Calculations on the abstraction reaction RuF₅ + SiCl₃ → RuF₄ + SiCl₃F in the gas phase with ωB97X-D3(BJ) yield a first product's Hirshfeld charge on ruthenium of 0.99 e, a Si–F internuclear separation for the new bond in the second-listed product of 1.58 Å, a Mayer bond order of the new Si-F bond in the second product of 1.18 and a partial atomic charge of silicon in the second product (Hirshfeld method) of 0.42 e.
Calculations on an isolated neutral Sr–Hf atom pair (lowest electronic state found, spin-unrestricted) with scalar-relativistic r2SCAN yield a net number of unpaired spins at a separation of 0.8 Å of 2, a net number of unpaired spins at a separation of 0.9 Å of 2, a net number of unpaired spins at a separation of 1 Å of 0.00, a net number of unpaired spins at a separation of 1.1 Å of 0.00, a net number of unpaired spins at a separation of 1.2 Å of 2 and a net number of unpaired spins at a separation of 1.3 Å of 4.